Calculated properties

Ca₂Zr₄Ta₄C₉ (#166); r²SCAN; magnetic moment 0.0 μB per atom
ZnSiSe (#31); r²SCAN; magnetic moment 0.0 μB per atom
NdThGeTaO8 (I-4); r²SCAN (remark: 4f moments left out); magnetic moment 0.0 μB per atom
PbZn(BO₃)₂ (#148); r2SCAN+rVV10; magnetic moment 0.0 μB per atom
BiMg₂ZnTe₅ (#156); rev-vdW-DF2; magnetic moment 0.0 μB per atom
Lu₂IrAl₃ (#194); r²SCAN; magnetic moment 0.0 μB per atom
TmMg₇B₁₆ (#191); PBEsol (remark: 4f moments left out); magnetic moment 0.0 μB per atom
Re₂B₃ (#194); PBEsol; magnetic moment 0.0 μB per atom
GdPd15PSe31 (P1); r2SCAN+rVV10 (remark: the magnetic order is undecided); magnetic moment 0.1 μB per atom
BaLu₂Se₄ (#62); r²SCAN; magnetic moment 0.0 μB per atom
ScInO₃ (#148); r²SCAN; magnetic moment 0.0 μB per atom
BiScO3 (Pnma); r²SCAN; magnetic moment 0.0 μB per atom
CaBi2O4 (R-3m); r2SCAN+U; magnetic moment 0.0 μB per atom
LaSb₂Se (#63); rev-vdW-DF2; magnetic moment 0.0 μB per atom
CuAlF4 (P21/c); HSE06; magnetic moment 0.0 μB per atom
Mg₆ScHf₅N₁₂ (#10); r²SCAN; magnetic moment 0.0 μB per atom
CaZn₂P₂ (#164); r²SCAN; magnetic moment 0.0 μB per atom
CaSe₂ (#205); r2SCAN+rVV10; magnetic moment 0.0 μB per atom
Ca₃Y₂Si₃O₁₂ (#230); r²SCAN; magnetic moment 0.0 μB per atom
GaSeBr (#156); r2SCAN+D4; magnetic moment 0.0 μB per atom
BaLa5Hf12N18 (C2/m); r²SCAN; magnetic moment 0.0 μB per atom
La₃Al (#139); PBEsol; magnetic moment 0.0 μB per atom
Dy₂CF₂ (#164); r²SCAN (remark: 4f moments left out); magnetic moment 0.0 μB per atom
LaPdSb (#186); r²SCAN; magnetic moment 0.0 μB per atom
Ba₇RuBi₂ (#36); r2SCAN+rVV10 (remark: the magnetic order is undecided); magnetic moment 0.2 μB per atom
CuSb (#164); r²SCAN; magnetic moment 0.0 μB per atom
SrNb₂O₄ (#62); r²SCAN (remark: the magnetic order is undecided); magnetic moment 0.0 μB per atom
CeY₂Nb₃O₁₂ (#15); r2SCANh (remark: the magnetic order is undecided); magnetic moment 0.1 μB per atom
LiF (#62); r²SCAN; magnetic moment 0.0 μB per atom
Ca₇Ti₆Al₅ (#115); r²SCAN (remark: the magnetic order is undecided); magnetic moment 0.0 μB per atom
AgRhP2O7 (P21/c); r2SCAN+D4; magnetic moment 0.0 μB per atom
MoAlSi (#62); r²SCAN; magnetic moment 0.0 μB per atom